## SnSe$_2$ bilayer with antiparallel layers shifting laterally from AbC AcB to AbC BaC stacking order, under a vertical pressure of 4 GPa, sites lettered from the bottom, anions in capitals
r2SCAN+rVV10 results
remark: not checked against measurements
monolayer (1L) 2D stiffness C11: 70.6 N/m
monolayer (1L) 2D stiffness C12: 17.3 N/m

## parallel-stacked bilayer BN sliding from the Ab Bc to the Ab Ca configuration, under a vertical pressure of 8 GPa, sites lettered from the bottom, anions in capitals
LDA results
remark: not checked against measurements
monolayer (1L) 2D stiffness C11: 299.1 N/m
monolayer (1L) 2D stiffness C12: 70.7 N/m

## R-type 2L-MoS$_2$ in a sliding-induced stacking transition from AbA BcB to AbA CaC, under a vertical pressure of 4 GPa, sites lettered from the bottom, anions in capitals
r2SCAN+rVV10 results
remark: not checked against measurements
monolayer (1L) 2D stiffness C11: 144.5 N/m
monolayer (1L) 2D stiffness C12: 36.0 N/m

## PtSe$_2$ bilayer with antiparallel layers shifting laterally from AbC AcB to AbC BaC stacking order, under a vertical pressure of 2 GPa, sites lettered from the bottom, anions in capitals
LDA results
remark: not checked against measurements
monolayer (1L) 2D stiffness C11: 75.3 N/m
monolayer (1L) 2D stiffness C12: 20.8 N/m

## bilayer α-In$_2$Se$_3$ (tetrahedral sides facing away from each other) sliding from AbBcA BaCcB to AbBcA CbAaC stacking, under a vertical pressure of 0.5 GPa, sites lettered from the bottom, anions in capitals
LDA results
remark: not checked against measurements
monolayer (1L) 2D stiffness C11: 71.7 N/m
monolayer (1L) 2D stiffness C12: 30.3 N/m

## parallel-stacked bilayer H-MoTe$_2$ sliding from AbA BcB to AbA CaC, at -1% biaxial strain, sites lettered from the bottom, anions in capitals
LDA results
remark: not checked against measurements
monolayer (1L) 2D stiffness C11: 104.5 N/m
monolayer (1L) 2D stiffness C12: 21.1 N/m

## an antiparallel bilayer of HfS2 sliding from AbC AcB to AbC BaC stacking, under a vertical pressure of 1 GPa, sites lettered from the bottom, anions in capitals
r2SCAN+rVV10 results
remark: not checked against measurements
monolayer (1L) 2D stiffness C11: 90.8 N/m
monolayer (1L) 2D stiffness C12: 16.0 N/m

## R-type 2L-WS$_2$ in a sliding-induced stacking transition from AbA BcB to AbA CaC, under a vertical pressure of 4 GPa, sites lettered from the bottom, anions in capitals
LDA results
remark: not checked against measurements
monolayer (1L) 2D stiffness C11: 158.4 N/m
monolayer (1L) 2D stiffness C12: 32.1 N/m

## an antiparallel bilayer of PtS2 sliding from AbC AcB to AbC BaC stacking, under a vertical pressure of 1 GPa, sites lettered from the bottom, anions in capitals
LDA results
remark: not checked against measurements
monolayer (1L) 2D stiffness C11: 89.9 N/m
monolayer (1L) 2D stiffness C12: 24.9 N/m

## bilayer of WSSe (S-W-Se from the bottom) on WSSe (Se-W-S from the bottom) sliding from AbA BcB to AbA CaC stacking, sites lettered from the bottom, anions in capitals
LDA results
remark: not checked against measurements
monolayer (1L) 2D stiffness C11: 145.8 N/m
monolayer (1L) 2D stiffness C12: 27.4 N/m

## an antiparallel bilayer of SnS2 sliding from AbC AcB to AbC BaC stacking, at -4% biaxial strain, sites lettered from the bottom, anions in capitals
LDA results
remark: not checked against measurements
monolayer (1L) 2D stiffness C11: 103.8 N/m
monolayer (1L) 2D stiffness C12: 31.2 N/m